As measured, unstrained LiAl (δ, cubic, Fd-3m) has a density of 1.725 g/cm³. As measured, unstrained LiAl (NaTl type, Fd-3m) has a = 6.37 Å (300 K). Calculations on NaTl-type lithium aluminide (-2% biaxial strain parallel to (111)) with PBEsol yield an a-axis length of 6.247 Å, a ρ_calc of 1.849 g/cm^3, a mean NN distance of 2.688 Å, a shortest Al–X distance (X in the first shell) of 2.691 Å, a first-shell Al bond distance (max.) of 2.747 Å and a lattice strain Δd/d0 of the (111) planes of 0.520 %.
Calculations on Fe3Ni3C2 [C2] (-1.5% uniaxial strain along [001]) with PBEsol yield a density of electronic states g(E) within roughly 0.2 eV on either side of the Fermi level of 0.781 states/eV per atom, a spin polarization near the Fermi level of -32.29 %, a maximum local spin moment of 1.860 Bohr magnetons, a ΔE vs. the undeformed cell of 1.565 meV per atom and a uniaxial stress (+ tensile, − compressive) of -3.272 GPa.